According to r2SCAN, O vacancy in the vicinity of the a-In₃GaZn₂O₈/a-HfO₂ interface (3.9 Å into the amorphous In3GaZn2O8 from interface 2, at a site bonded to 4 In) (remark: one site in one model; one charge is only metastable; the defect moves or rebonds away from this site; not converged with the cell's size; a lower structure may be missing; the same calculation in HSE06 missed its lab check) has a thermodynamic charge-state transition energy (+2/+1) measured from the valence band top of amorphous In₃GaZn₂O₈ of 3.72 eV. At the TASK level, O vacancy in the vicinity of the a-In₃GaZn₂O₈/a-Al₂O₃ interface (1.4 Å into the amorphous In3GaZn2O8 from interface 2, at a site bonded to 1 Ga + 2 In + 1 Zn) (remark: one site in one model; a metastable level in HSE06; the glass itself may hold the carrier; not converged with the cell's size; a lower structure may be missing; the same calculation in HSE06 missed its lab check) shows a thermodynamic charge-state transition energy (+2/+1) measured from the valence band top of amorphous In₃GaZn₂O₈ of 1.64 eV.